formula  space group  method  excess enthalpy over a mechanical mixture of F4̄3m SiGe and F4̄3m SnGe [meV atom⁻¹]
cubic ordered Sn₀.₁₂₅Si₀.₃₇₅Ge₀.₅  P4̄3m  DFT-PBEsol  39.48